Computed values

According to r²SCAN+rVV10, the band of the antisymmetric C-H stretch of CH3 bonded to Si (6 modes per cell) at the reacting site after the step N-H* + SiMe3(NMe2) → N-SiMe3* + HNMe2 on α-cristobalite SiO<sub>2</sub>(101) at a coverage of 4.9 NH<sub>2</sub> nm⁻² (1.6 nm² cell) (remark: such values missed their lab check in r2SCAN+rVV10; one of several forms of this termination; the product may have lower forms) has a harmonic wavenumber of the band's lowest mode of 3090 cm-1 and a harmonic wavenumber of the band's highest mode of 3103 cm-1.
At the r²SCAN+rVV10 level, the band of the scissor of NH2 bonded to Si (5 modes per cell) at the reacting site before the step N-H* + Hf(NEtMe)4 → N-Hf(NEtMe)3* + HNEtMe on (0001) face of beta-Si<sub>3</sub>N<sub>4</sub> carrying 6.0 NH<sub>2</sub> sites and 6.0 NH sites per nm² (1.5 nm² cell) (remark: such values missed their lab check in r2SCAN+rVV10) shows a harmonic wavenumber of the band's lowest mode of 1522 cm-1, a harmonic wavenumber of the band's highest mode of 1536 cm-1, a harmonic wavenumber (as seen by a field normal to the surface) of 1535 cm-1 and a harmonic wavenumber (as seen by a field parallel to the surface) of 1524 cm-1.
At the r²SCAN+rVV10 level, the band of the bend of SiH bonded to three Si (2 modes per cell) at the reacting site after the step SiH3CH3(g) → SiH2CH3* + H* (at neighbouring atoms of two dimers in one row (bare Si and bare Ge)) on bare Si(001) slab with the (2×1) reconstruction (2.4 nm² cell) (remark: the product may have lower forms) shows a harmonic wavenumber of the band's lowest mode of 620 cm-1 and a harmonic wavenumber of the band's highest mode of 632 cm-1.
According to r²SCAN+rVV10, the band of the bend of NH bonded to three Al (12 modes per cell) on AlN(10-10), with one F on each top Al and one H on each top N (0.9 nm² cell) has a harmonic wavenumber of the band's lowest mode of 920 cm-1, a harmonic wavenumber of the band's highest mode of 1013 cm-1, a harmonic wavenumber (as seen by a field normal to the surface) of 947 cm-1 and a harmonic wavenumber (as seen by a field parallel to the surface) of 938 cm-1.